DFT results

compound  space group  theory  mean interband ε2 from 800 to 2500 nm
rhombohedral Zr$_2$Ta$_3$Mo  R$\bar{3}$m, No. 166  r2SCAN  49
Zr5Si3Sb  P63/mcm  r2SCAN  35
orthorhombic Zr$_2$Cu$_2$Si$_3$  Cmcm, No. 63  r2SCAN  37
monoclinic Ta$_4$In  C2/m, No. 12  r2SCAN  51
hexagonal La$_3$Pd$_{13}$B$_2$  P6/mmm, No. 191  r2SCAN  40
orthorhombic Ta$_4$V$_2$Si$_5$  Ibam, No. 72  r2SCAN  41
Y2ScRhAl3Si2  Amm2  r2SCAN  17
rhombohedral AgMgIn$_4$Se$_8$  R3m, No. 160  r2SCAN+rVV10  4.6
Sc5Al2Bi2  Cmce  r2SCAN  31
YVMnSi2  I-4m2  r2SCAN  23
tetragonal Zr$_2$IrGa$_2$  P4/mbm, No. 127  r2SCAN  26
orthorhombic HfRuP  Pnma, No. 62  r2SCAN  20
Nb2CTeSe  P3m1  r2SCAN+rVV10  30
hexagonal V$_2$Fe$_3$Ge  P6$_3$/mmc, No. 194  r2SCAN  44
YMgSi2  I41/amd  r2SCAN  35
monoclinic Sc$_6$SbAs$_2$S$_3$  C2/m, No. 12  r2SCAN  8.2
La3Rh2Si3  Cmcm  r2SCAN  26
monoclinic Ag$_5$Au$_2$Zn$_5$  C2/m, No. 12  r2SCAN  32
hexagonal RhAl$_6$Si$_2$  P$\bar{6}$2m, No. 189  r2SCAN  33
SnSbAs  P3m1  r2SCAN+rVV10  60
LaPt2B2C  I4/mmm  r2SCAN  12
Pt5Cu3  P1  r2SCAN  76
orthorhombic Ni$_4$PtCu  Cmmm, No. 65  r2SCAN  51
tetragonal YNiRh$_2$B  P4/mmm, No. 123  r2SCAN  23
hexagonal Ta$_2$PtGa$_3$  P6$_3$/mmc, No. 194  r2SCAN  38
orthorhombic Ti$_2$Rh$_2$Zn  Immm, No. 71  r2SCAN  38
monoclinic Sc$_2$PdGe$_3$  Cm, No. 8  r2SCAN  44
orthorhombic ErIrGe$_2$  Immm, No. 71  r2SCAN  24
Zr2IrP  P21/m  r2SCAN  29
tetragonal Ti$_2$CuIn  P4/mmm, No. 123  r2SCAN  29
rhombohedral Y$_3$ScIr$_8$  R3m, No. 160  r2SCAN  62
orthorhombic Nb$_{10}$Ga$_3$Sn$_3$  Fmm2, No. 42  r2SCAN  39